Simulation summary

## double perovskite barium indium niobate, substitutional N on the O site, in the growth that favours it most
r²SCAN with HSE06 band edges results
remark: further charges may be stable
E$_f$(q = +3, E$_F$ = E$_{VBM}$): -1.42 eV
E$_f$(q = +2, E$_F$ = E$_{VBM}$): -0.50 eV
E$_f$(q = +1, E$_F$ = E$_{VBM}$): 1.20 eV

## RbHfF5 (Cmce), Al on Hf's site, in the growth that favours it most
r²SCAN with HSE06 band edges results
E$_f$(q = 0, E$_F$ = E$_{VBM}$): 1.56 eV
E$_f$(q = -1, E$_F$ = E$_{VBM}$): 4.59 eV

## La$_3$AgO$_6$ (P2/m, #10), O self-interstitial, in equilibrium with the phases into which the crystal would decompose
r²SCAN with HSE06 band edges results
E$_f$(q = +2, E$_F$ = E$_{VBM}$): -0.23 eV
E$_f$(q = +1, E$_F$ = E$_{VBM}$): 0.62 eV

## stibnite Sb2S3 (Pnma), Cr on Sb's site, site 4c at 0.35 0.25 0.97, in the growth that favours it most
r²SCAN+rVV10 with HSE06 band edges results
E$_f$(q = 0, E$_F$ = E$_{VBM}$): 0.86 eV
E$_f$(q = -1, E$_F$ = E$_{VBM}$): 2.23 eV

## ordered Ga$_{0.5}$Al$_{0.5}$Sb (R3m, #160), Al self-interstitial, in the growth that favours it most
r²SCAN+rVV10 with HSE06 band edges results
remark: further charges may be stable
E$_f$(q = +1, E$_F$ = E$_{VBM}$): 1.06 eV
E$_f$(q = 0, E$_F$ = E$_{VBM}$): 2.10 eV

## perovskite lanthanum indate, In self-interstitial, in the growth that favours it most
r²SCAN with HSE06 band edges results
remark: further charges may be stable
E$_f$(q = +2, E$_F$ = E$_{VBM}$): 0.18 eV

## BaIn$_2$O$_4$ (P2$_1$/m, #11), In self-interstitial, in the growth that favours it most
r²SCAN with HSE06 band edges results
remark: further charges may be stable
E$_f$(q = +2, E$_F$ = E$_{VBM}$): -2.64 eV
E$_f$(q = +1, E$_F$ = E$_{VBM}$): -0.67 eV

## copper germanium sulfide (Cu$_2$GeS$_3$) (Imm2, #44), substitutional Mn on the Cu site, in the growth that favours it most
r²SCAN with HSE06 band edges results
remark: further charges may be stable
E$_f$(q = +1, E$_F$ = E$_{VBM}$): 0.12 eV

## Ca2Mg(PO4)2·2H2O (P-1), interstitial H, in the growth that favours it most
r²SCAN with HSE06 band edges results
E$_f$(q = -1, E$_F$ = E$_{VBM}$): 6.91 eV

## Sr$_4$Nb$_2$O$_9$ (P6$_3$/m, #176), substitutional F on the O site, site 6h at 0.45 0.04 0.25, in the growth that favours it most
r²SCAN with HSE06 band edges results
E$_f$(q = 0, E$_F$ = E$_{VBM}$): 1.27 eV

## bismuth copper oxyselenide (BiCuOSe) (P4/nmm, #129), substitutional F on the O site, in the growth that favours it most
r²SCAN with HSE06 band edges results
E$_f$(q = +1, E$_F$ = E$_{VBM}$): 0.19 eV

## CaMg(AsO$_4$)F (C2/c, #15), substitutional S on the F site, in the growth that favours it most
r²SCAN with HSE06 band edges results
remark: further charges may be stable
E$_f$(q = +2, E$_F$ = E$_{VBM}$): -0.78 eV